First-principles data

the reaction Ru(tmm)(CO)3* → Ru(CO)3* + tmm* on Ru(0001) precovered with 7.5 CO per nm² (1.59 nm² cell, tmm: trimethylenemethane) was studied in harmonic transition-state theory on RPBE//rev-vdW-DF2 (remark: a lower path may have been missed; only an estimate, as no saddle converged; may be too fast, as any rise to the separated fragments isn't counted; the reactant is unbound in this method, so this means little), where its log10 of the forward rate coefficient in s⁻¹ at 200 °C equals -0.7, its log10 of the forward rate coefficient in s⁻¹ at 300 °C equals 1.7 and its log10 of the forward rate coefficient in s⁻¹ at 400 °C equals 3.4.

Within harmonic transition-state theory on RPBE//rev-vdW-DF2, CO* → C* + O* on Cl-precovered Mo(110) (8.9 Cl atoms/nm²) (in-plane cell area 1.12 nm²) (remark: the barrier may be too high, as the path starts above the reactants' lowest state) is found to have a log10 of the forward rate coefficient in s⁻¹ at 200 °C of -4.2, a log10 of the forward rate coefficient in s⁻¹ at 300 °C of -1.4 and a log10 of the forward rate coefficient in s⁻¹ at 400 °C of 0.7.

Within harmonic transition-state theory on RPBE//rev-vdW-DF2, the reaction Ni(acac)2* → Ni(acac)* + acac* on Al/Ni-terminated NiAl(110) precovered with 21.9 Ni per nm² (1.64 nm² cell, acac: acetylacetonate) (remark: the program warned about an electronic state; may include the slab's own magnetism; only an estimate, as no saddle converged; may be too fast, as any rise to the separated fragments isn't counted) is found to have a log10 of the forward rate coefficient in s⁻¹ at 200 °C of 10.2, a log10 of the forward rate coefficient in s⁻¹ at 300 °C of 11.0 and a log10 of the forward rate coefficient in s⁻¹ at 400 °C of 11.5.

Within harmonic transition-state theory on optB88-vdW//rev-vdW-DF2, the decomposition of surface-bound CH₃CHCH to surface-bound CH₃CCH and hydrogen adatom on Rh(100) (remark: the same calculation in rev-vdW-DF2 missed its lab check on barriers) is found to have a log10 of the forward rate coefficient in s⁻¹ at 200 °C of 12.6, a log10 of the forward rate coefficient in s⁻¹ at 300 °C of 12.7, a log10 of the forward rate coefficient in s⁻¹ at 400 °C of 12.8 and a base-10 logarithm of the per-site reverse rate constant in s⁻¹ at 300 °C and unit coverages of 5.4.

Within harmonic transition-state theory on optB88-vdW//rev-vdW-DF2, the reaction SiH3Cl* → SiH3* + Cl* on Si-terminated Mo3Si(110) precovered with 3.7 PF3 per nm² (1.35 nm² cell) (remark: the same calculation in rev-vdW-DF2 missed its lab check on clean surfaces' barriers; the layer rearranges into a higher form than its reference, and a lower one may exist) is found to have a log10 of the forward rate coefficient in s⁻¹ at 200 °C of 8.2, a log10 of the forward rate coefficient in s⁻¹ at 300 °C of 8.9, a log10 of the forward rate coefficient in s⁻¹ at 400 °C of 9.5, a base-10 logarithm of the per-site reverse rate constant in s⁻¹ at 300 °C and unit coverages of 8.3 and a log10 of the reactive sticking probability at 300 °C, assuming no blocking by the layer of -1.4.

the reaction AlH(Cp)* → AlH* + (Cp)* on Al/Rh-terminated RhAl(110) was studied in harmonic transition-state theory on r2SCAN+rVV10//rev-vdW-DF2 (remark: the same calculation in rev-vdW-DF2 missed its lab check on barriers; an adsorbate's ring lies on the surface, and has nearly left its metal), where its log10 of the forward rate coefficient in s⁻¹ at 200 °C equals 9.7, its log10 of the forward rate coefficient in s⁻¹ at 300 °C equals 10.3 and its log10 of the forward rate coefficient in s⁻¹ at 400 °C equals 10.8.

splitting of surface-bound Ir(CH₂CH)(C₂H₄)(acac) into Ir(CH₂CH)(C₂H₄)* and acac* at Ir(100) (acac: acetylacetonate) was studied in harmonic transition-state theory on optB88-vdW//rev-vdW-DF2 (remark: the same calculation in rev-vdW-DF2 missed its lab check on barriers; the saddle has no imaginary mode on a rigid slab; the barrier may be too low, as DFT didn't follow the whole path), where its log10 of the forward rate coefficient in s⁻¹ at 200 °C equals 4.8, its log10 of the forward rate coefficient in s⁻¹ at 300 °C equals 6.1, its log10 of the forward rate coefficient in s⁻¹ at 400 °C equals 7.0 and its base-10 logarithm of the per-site reverse rate constant in s⁻¹ at 300 °C and unit coverages equals 2.6.

dissociation of adsorbed CH₃CH₂CH into CH₃CH₂C* and H* on Al-terminated ZrAl₃(110) (D0₂₃ structure) was studied in harmonic transition-state theory on r2SCAN+rVV10//rev-vdW-DF2 (remark: the same calculation in rev-vdW-DF2 missed its lab check on barriers), where its log10 of the forward rate coefficient in s⁻¹ at 200 °C equals 1.6, its log10 of the forward rate coefficient in s⁻¹ at 300 °C equals 3.7, its log10 of the forward rate coefficient in s⁻¹ at 400 °C equals 5.1 and its base-10 logarithm of the per-site reverse rate constant in s⁻¹ at 300 °C and unit coverages equals 6.5.